Calculated properties

According to PBEsol, Pb6Si5C in No. 156 (on the lattice of Sn6Si5C) has a density of electronic states g(E) within roughly 0.4 eV on either side of the Fermi level of 0.415 states/eV per atom.

At the PBEsol level, TaNb5As2P4 in No. 44 (+0.5% uniaxial strain along [001]) shows a density of electronic states g(E) within roughly 0.4 eV on either side of the Fermi level of 0.267 states/eV per atom, an energy relative to the unstrained structure of 0.199 meV/atom and a uniaxial stress (+ tensile, − compressive) of 1.008 GPa.

According to revPBE, ordered Hf0.5Ti0.5TaSi4 in No. 6 (-1.2% biaxial strain in the (001) plane) has a density of electronic states g(E) within roughly 0.4 eV on either side of the Fermi level of 0.401 states/eV per atom.

According to PBEsol, the hafnium niobium nitride HfNb7N8 in No. 47 has a density of electronic states g(E) within roughly 0.4 eV on either side of the Fermi level of 0.452 states/eV per atom.

At the LDA level, VPt2Si3 in Pmc21 (+1% biaxial strain in the (001) plane) shows a density of electronic states g(E) within roughly 0.4 eV on either side of the Fermi level of 0.334 states/eV per atom, an energy relative to the unstrained structure of 3.035 meV/atom and an average in-plane stress (tensile positive) of 3.545 GPa.

At the PBE+rVV10L level, ordered Ta0.25Nb0.75WMo in No. 8 (remark: doubtful: the k-mesh, or the interpolation on it, may be too coarse) shows a density of electronic states g(E) within roughly 0.4 eV on either side of the Fermi level of 0.564 states/eV per atom.

At the LDA level, the iron thallium telluride Fe3TlTe3 in No. 176 shows a density of electronic states g(E) within roughly 0.4 eV on either side of the Fermi level of 0.721 states/eV per atom, a spin polarisation in the vicinity of the Fermi level of 37.63 % and a largest local spin magnetic moment μ_spin of 2.009 Bohr magnetons.

According to PBEsol, klockmannite CuSe in No. 194 has a density of electronic states g(E) within roughly 0.4 eV on either side of the Fermi level of 0.331 states/eV per atom.

According to r²SCAN, Sr2Cu3O4Br2 in No. 139 has a density of electronic states g(E) within roughly 0.4 eV on either side of the Fermi level of 0.178 states/eV per atom, a spin polarisation in the vicinity of the Fermi level of 14.90 % and a largest local spin magnetic moment μ_spin of 0.624 Bohr magnetons.

At the PBEsol level, the Li-Pt-Zn compound Li2Pt5Zn5 in No. 35 (-1.5% biaxial strain in the (001) plane, other dimensions held) shows a density of electronic states g(E) within roughly 0.4 eV on either side of the Fermi level of 0.342 states/eV per atom, an energy relative to the unstrained structure of 6.524 meV/atom and an average in-plane stress (tensile positive) of -4.300 GPa.

According to PBEsol, SrCoSeO2 in P4/mmm (on the lattice of SrCoSO2) (remark: doubtful: the average over energy may be far from the value at the Fermi level itself, and can even change the other way) has a density of electronic states g(E) within roughly 0.4 eV on either side of the Fermi level of 0.780 states/eV per atom.

At the PBE level, Ti2CN in No. 164 shows a density of electronic states g(E) within roughly 0.4 eV on either side of the Fermi level of 0.293 states/eV per atom.

According to PBEsol, Ti3AlC2 in P63/mmc (+1.5% biaxial strain in the (0001) plane, other dimensions held) has a density of electronic states g(E) within roughly 0.4 eV on either side of the Fermi level of 0.328 states/eV per atom, an energy relative to the unstrained structure of 7.521 meV/atom and an average in-plane stress (tensile positive) of 6.349 GPa.

According to PBEsol, MnSeTe in No. 14 (-1.2% uniaxial strain along [001]) has a density of electronic states g(E) within roughly 0.4 eV on either side of the Fermi level of 0.700 states/eV per atom, a spin polarisation in the vicinity of the Fermi level of 6.77 %, a largest local spin magnetic moment μ_spin of 3.057 Bohr magnetons, an energy relative to the unstrained structure of 1.725 meV/atom and a uniaxial stress (+ tensile, − compressive) of -2.007 GPa.

At the r²SCAN level, the niobium cobalt nickel silicide Nb3Co2Ni2Si5 in No. 25 shows a density of electronic states g(E) within roughly 0.4 eV on either side of the Fermi level of 0.359 states/eV per atom.

At the PBE level, the tantalum carbide TaC in No. 186 shows a density of electronic states g(E) within roughly 0.4 eV on either side of the Fermi level of 0.421 states/eV per atom.

According to LDA, the magnesium copper sulfide MgCuS2 in No. 99 (remark: doubtful) has a density of electronic states g(E) within roughly 0.4 eV on either side of the Fermi level of 0.324 states/eV per atom.

At the PBEsol+D3 level, Ag3Cu3Sn2 in Pm (-0.8% uniaxial strain along [001]) shows a density of electronic states g(E) within roughly 0.4 eV on either side of the Fermi level of 0.262 states/eV per atom.

According to PBE, Mn3Fe9Co4 in Pmmm (-1.5% uniaxial strain along [001]) has a density of electronic states g(E) within roughly 0.4 eV on either side of the Fermi level of 0.985 states/eV per atom, a spin polarisation in the vicinity of the Fermi level of 14.73 %, a largest local spin magnetic moment μ_spin of 2.435 Bohr magnetons, an energy relative to the unstrained structure of 1.290 meV/atom and a uniaxial stress (+ tensile, − compressive) of -2.500 GPa.

At the rev-vdW-DF2 level, the iron selenide FeSe in No. 67 (at 4 GPa) shows a density of electronic states g(E) within roughly 0.4 eV on either side of the Fermi level of 0.677 states/eV per atom and a largest local spin magnetic moment μ_spin of 1.207 Bohr magnetons.

According to optB88-vdW, Zr8CN7 in No. 12 (+3.6% uniaxial strain along [100], other dimensions held) has a density of electronic states g(E) within roughly 0.4 eV on either side of the Fermi level of 0.317 states/eV per atom.

At the r²SCAN level, the platinum palladium nickel silicide Pt3Pd2Ni3Si4 in No. 6 (+1.5% uniaxial strain along [001], other dimensions held) shows a density of electronic states g(E) within roughly 0.4 eV on either side of the Fermi level of 0.204 states/eV per atom.

According to LDA, Mo2SeTe3 in Pm has a density of electronic states g(E) within roughly 0.4 eV on either side of the Fermi level of 0.360 states/eV per atom.

At the PBE level, the Y-Fe compound YFe2 in No. 194 (+2.25% biaxial strain in the (0001) plane) shows a density of electronic states g(E) within roughly 0.4 eV on either side of the Fermi level of 1.028 states/eV per atom, a spin polarisation in the vicinity of the Fermi level of -20.56 % and a largest local spin magnetic moment μ_spin of 1.928 Bohr magnetons. In the lab, unstrained YFe2 (MgCu2 type, Fd-3m) shows an ordered moment of 1.77 μB (for Fe).

At the r²SCAN level, the cerium yttrium cobalt boride CeYCo6B4 in No. 191 shows a density of electronic states g(E) within roughly 0.4 eV on either side of the Fermi level of 0.506 states/eV per atom.

According to PBE+D3(BJ), the vanadium tin sulfide VSnS4 in No. 164 has a density of electronic states g(E) within roughly 0.4 eV on either side of the Fermi level of 0.400 states/eV per atom, a spin polarisation in the vicinity of the Fermi level of 78.30 % and a largest local spin magnetic moment μ_spin of 1.136 Bohr magnetons.

According to r²SCAN, HfWO4 in Pc (+4.5% shear strain between [001] and [010]) (remark: doubtful: the average over energy may be far from the value at the Fermi level itself, and can even change the other way) has a density of electronic states g(E) within roughly 0.4 eV on either side of the Fermi level of 0.326 states/eV per atom.

According to PBEsol, Ta4Ru2C3N3 in P-62m (remark: doubtful) has a density of electronic states g(E) within roughly 0.4 eV on either side of the Fermi level of 0.548 states/eV per atom.

At the r²SCAN+rVV10 level, ordered WVS3.5Se0.5 in No. 6 (on the lattice of W2Mo2S7Se) shows a density of electronic states g(E) within roughly 0.4 eV on either side of the Fermi level of 0.421 states/eV per atom.

At the PBEsol level, CoNiCuAl3 in Cmcm (at 9 GPa) shows a density of electronic states g(E) within roughly 0.4 eV on either side of the Fermi level of 0.461 states/eV per atom.

According to LDA, PdTeSe in No. 14 (+1.6% uniaxial strain along [001]) has a density of electronic states g(E) within roughly 0.4 eV on either side of the Fermi level of 0.578 states/eV per atom.

According to PBE, RuCo2PdSi8 in R3m has a density of electronic states g(E) within roughly 0.4 eV on either side of the Fermi level of 0.342 states/eV per atom.